Calculated properties

ordered Hf0.5Ti0.5O2 [Pc], +1% (001) biaxial strain
functional: PET-OMat-S (machine-learned potential)
strain energy per atom: 2.068 meV/atom
average in-plane stress (σxx + σyy)/2 (tensile > 0): 2.798 GPa

tin tungsten oxide SnWO5 [Pm], +2.4% [001] uniaxial strain
functional: PET-OMat-S (machine-learned potential)
strain energy per atom: 2.143 meV/atom
axial stress under uniaxial loading (tensile positive): 1.965 GPa

indium gallium phosphide InGa2P3 [P3m1], +1% (0001) biaxial strain
functional: GFN1-xTB (tight binding)
strain energy per atom: 2.013 meV/atom
average in-plane stress (σxx + σyy)/2 (tensile > 0): 1.362 GPa

ZrS [P4/nmm], +2% biaxial strain in the (100) plane, other dimensions held
functional: PET-MAD-S 1.6 (machine-learned potential)
strain energy per atom: 8.319 meV/atom
average in-plane stress (σxx + σyy)/2 (tensile > 0): 3.103 GPa

ordered Sn0.3Ge0.3Si0.4 [Imm2], +3.6% (100) biaxial strain
functional: DFT (PBE)
strain energy per atom: 22.83 meV/atom
average in-plane stress (σxx + σyy)/2 (tensile > 0): 3.656 GPa

C [R-3m], +0.8% (0001) biaxial strain
functional: DFT-LDA
strain energy per atom: 4.366 meV/atom
average in-plane stress (σxx + σyy)/2 (tensile > 0): 9.668 GPa

β-Fe2PO5, +1.6% [001] uniaxial strain, lateral dimensions fixed
functional: MACE-MPA-0 (machine-learned potential)
strain energy per atom: 1.820 meV/atom
axial stress under uniaxial loading (tensile positive): 3.103 GPa

LuGaAl2O6 [R3], +2.4% biaxial strain in the (10-10) plane, other dimensions held
functional: DFT (PBE)
strain energy per atom: 13.37 meV/atom
average in-plane stress (σxx + σyy)/2 (tensile > 0): 8.505 GPa